Calculated properties

formula & symmetry & case & method & remark & result \\
\hline
added V atom in a-Si$_{3}$N$_{4}$ & - & E$_{F}$ − E$_{VBM}$ = E$_{g}$/2 & r2SCAN+rVV10 on r2SCAN geometries & not checked against measurements; a learned potential made the glass; no lower charge was tried; the guest binds to a flaw of the glass in some cells & stable charge state q 0.00 e \\
Pt atom inserted into amorphous Al$_{2}$O$_{3}$ & - & E$_{F}$ − E$_{VBM}$ = E$_{g}$/2 & r²SCAN & not checked against measurements; a learned potential made the glass & stable charge state q 0.00 e \\
an extra Ni atom in amorphous silicon oxycarbide with 9% C and no H & - & Fermi level at mid-gap & HSE06 on r2SCAN geometries & not checked against measurements; the glass is a bond-switching model & stable charge state q 1 e \\
Ge & Fd-3m & carbon on the germanium site at the undissociated screw dislocation, Burgers vector 1/2⟨110⟩, line along ⟨110⟩, core structure: glide set, reconstructed with a double period, one defect per 16.1 Å of line & HSE06 on r2SCAN geometries & not checked against measurements; an electronic state is unsure & thermodynamically stable defect charge state at the core, E$_{F}$ at 48% of the band gap above the VBM 0.00 e; thermodynamically stable defect charge state in bulk, E$_{F}$ at 48% of the band gap above the VBM 0.00 e \\
Si & Fd-3m & Cr_Si at a 60-degree perfect dislocation, Burgers vector 1/2⟨110⟩, line along ⟨110⟩, glide plane (111), core structure: glide set, with a 5/7 ring and its core atoms paired along the line, one defect per 15.4 Å of line & HSE06 on r2SCAN geometries & not checked against measurements & lowest-formation-energy charge state in the dislocation core, E$_{F}$ at midgap 0.00 e; thermodynamically stable defect charge state in bulk, midgap Fermi level 0.00 e; 0/-1 charge-state transition energy in the bulk crystal, away from the dislocation, referenced to the bulk valence band edge 0.88 eV \\
one extra Y atom in porous carbon-doped silicon oxide (SiCOH) with two methyl groups for each three Si & - & E$_{F}$ − E$_{VBM}$ = E$_{g}$/2 & PBEsol on r2SCAN geometries & not checked against measurements; the glass is a bond-switching model; a higher charge may be more stable & stable charge state q 1 e \\
an extra Zr atom in amorphous InGaZnO4 & - & Fermi level at mid-gap & r2SCAN+rVV10 on r2SCAN geometries & not checked against measurements; a learned potential made the glass; the cell was lower at charge +3, which isn't counted & stable charge state q 4 e \\
Ge dissolved interstitially in a-Si:H with 10% H & - & E$_{F}$ − E$_{VBM}$ = E$_{g}$/2 & r2SCAN+rVV10 on r2SCAN geometries & not checked against measurements; a learned potential made the glass; no lower charge was tried & stable charge state q 0.00 e \\
InP & F-43m & Ni_i at the In-terminated core of the 90° Shockley partial, Burgers vector 1/6⟨112⟩, line along ⟨110⟩, glide plane (111), core structure: glide set, with the double-period reconstruction, one defect per 16.7 Å of line & HSE06 on r2SCAN geometries & not checked against measurements & thermodynamically stable defect charge state at the core, E$_{F}$ at 64% of the band gap above the VBM 1 e; thermodynamically stable defect charge state in bulk, E$_{F}$ at 64% of the band gap above the VBM 1 e; +1/0 charge-state transition energy in the bulk crystal, away from the dislocation, referenced to the bulk valence band edge 1.09 eV \\
AlN & P6$_{3}$mc & Na_i at the core of the mixed threading dislocation with b = 1/3⟨11-23⟩, Burgers vector b = 1/3⟨11-23⟩, ξ ∥ [0001], glide plane (1-100), most stable core structure found, defect spacing of 10.0 Å along the dislocation line & HSE06 on r2SCAN geometries & not checked against measurements & lowest-formation-energy charge state in the dislocation core, E$_{F}$ at midgap 1 e; thermodynamically stable defect charge state in bulk, midgap Fermi level 1 e; (+1/-1) transition level above the bulk valence band maximum for the defect at the dislocation core 3.07 eV; (-1/-3) transition level above the bulk valence band maximum for the defect at the dislocation core 3.74 eV; +1/-1 charge-state transition energy in the bulk crystal, away from the dislocation, referenced to the bulk valence band edge 5.30 eV \\
an extra Ni atom in amorphous Hf2Si2O5N2 & - & Fermi level at mid-gap & r²SCAN & not checked against measurements; a learned potential made the glass & stable charge state q 0.00 e \\
isolated Mo atom dissolved in a-SiOₓ of composition x = 1.75 & - & E$_{F}$ − E$_{VBM}$ = E$_{g}$/2 & r²SCAN & not checked against measurements; the glass is a bond-switching model; no lower charge was tried & stable charge state q 0.00 e \\
Co atom inserted into amorphous Zr$_{2}$Al$_{2}$O$_{7}$ & - & E$_{F}$ − E$_{VBM}$ = E$_{g}$/2 & r²SCAN & not checked against measurements; a learned potential made the glass & stable charge state q 2 e \\